DFT results

According to r2SCAN+rVV10, the band of the C-C stretch of CH bonded to two C and Ru (mixed with the C-C stretch of CH2 bonded to two C; bend of CH bonded to two C and Ru; the higher in wavenumber of 2 such; 2 modes per cell) at the reacting site after the step Ru(EtCp)2 → C14H17Ru* + H* (Ru(EtCp)2 dissociates at a C-H bond of an ethyl's CH3) on Ir(111) (clean) (computational cell 1.0 nm² in area) (remark: such values missed their lab check in r2SCAN+rVV10; the product may have lower forms) has a harmonic vibrational frequency of the band's lowest mode of 1483 1/cm and a harmonic wave number of the uppermost mode in the band of 1495 1/cm. According to r2SCAN+rVV10, the band of the rock of CH3 bonded to In (the 3rd highest in wavenumber of 3 such; 2 modes per cell) at the reacting site after the step InMe3 → InMe2* + Me* on Rh(111) (clean) (computational cell 1.0 nm² in area) (remark: such values missed their lab check in r2SCAN+rVV10; the product may have lower forms) has a harmonic vibrational frequency of the band's lowest mode of 615 1/cm and a harmonic wave number of the uppermost mode in the band of 624 1/cm. According to r2SCAN+rVV10, the band of the antisymmetric C-H stretch of CH3 bonded to Si (4 modes per cell) at the reacting site after the step O-H* + SiMe3(NEt2) → O-SiMe2(NEt2)* + CH4 on amorphous SiO2 with 4.1 OH per nm² (1.5 nm² cell) (remark: such values missed their lab check in r2SCAN+rVV10; one small patch, and a learned potential made the glass; the product may have lower forms) has a harmonic vibrational frequency of the band's lowest mode of 3090 1/cm, a harmonic wave number of the uppermost mode in the band of 3126 1/cm, a harmonic frequency (E ⊥ surface) of 3109 1/cm and an infrared absorption wavenumber (harmonic approx., in-plane field) of 3097 1/cm. According to r2SCAN+rVV10, the band of the antisymmetric Si-C stretch of CH3 bonded to Si (mixed with the rock of CH3 bonded to Si; 2 modes per cell) at the reacting site after the step SiMe3(NMe2) → SiMe3* + NMe2* on Al(111) (clean) (computational cell 1.1 nm² in area) (remark: such values missed their lab check in r2SCAN+rVV10; the product may have lower forms) has a harmonic vibrational frequency of the band's lowest mode of 666 1/cm and a harmonic wave number of the uppermost mode in the band of 682 1/cm. At the r2SCAN+rVV10 level, the band of the Si-O stretch of OH bonded to Si (mixed with the bend of OH bonded to Si; motion of the slab's own bonds; the lower in wavenumber of 2 such; 3 modes per cell) at the reacting site before the step O-H* + HfCl4 → O-HfCl3* + HCl on Si₀.₅Ge₀.₅(100) decorated with OH on each dimer's Si atom and H on its Ge atom, zigzag along the row (computational cell 1.2 nm² in area) (remark: one random arrangement of the alloy) shows a harmonic vibrational frequency of the band's lowest mode of 792 1/cm, a harmonic wave number of the uppermost mode in the band of 813 1/cm, a harmonic frequency (E ⊥ surface) of 813 1/cm and an infrared absorption wavenumber (harmonic approx., in-plane field) of 803 1/cm. According to r2SCAN+rVV10, the band of the C-H stretch of CH bonded to two C and Co (2 modes per cell) at the reacting site after the step aniline → NHPh* + H* (aniline dissociates at a bond to H) on Co(0001) (clean) (computational cell 0.8 nm² in area) (remark: such values missed their lab check in r2SCAN+rVV10; the product may have lower forms) has a harmonic vibrational frequency of the band's lowest mode of 3154 1/cm and a harmonic wave number of the uppermost mode in the band of 3164 1/cm. At the r2SCAN+rVV10 level, the band of the bend of OH bonded to Al (mixed with the Al-O stretch of OH bonded to Al; 4 modes per cell) at the reacting site before the step O-H* + MoO2Cl2 → O-MoO2Cl* + HCl on saturated AlN(10-10) with one Al–OH bond per topmost Al and one N–H bond per topmost N (computational cell 0.9 nm² in area) shows a harmonic vibrational frequency of the band's lowest mode of 798 1/cm and a harmonic wave number of the uppermost mode in the band of 837 1/cm.